Calculated properties

amorphous Ga2O3, O atom (bonded to 3 Ga; 3.80 Å from the defect) at an O vacancy holding two H (charge 0; as two H on metals; the missing O was bonded to 3 Ga; nearest metals Ga at 1.6 Å, Ga at 2.0 Å, Ga at 2.1 Å, Ga at 3.0 Å and Ga at 3.6 Å) by r2SCAN (remark: such values missed their lab check; a learned potential made the glass) => ¹⁷O quadrupolar coupling constant C_Q 5.34 MHz, quadrupole asymmetry parameter η 0.74
amorphous gallium zinc oxide with an atomic Ga:Zn ratio of 2:1, O atom (bonded to 2 Ga and 1 Zn at 1.83 to 1.94 Å) (the lower in coupling of 2 such), defect-free, melt-quenched sample 4 by LAK on r²SCAN geometries (remark: such values missed their lab check; a learned potential made the glass) => ¹⁷O quadrupolar coupling constant C_Q 4.59 MHz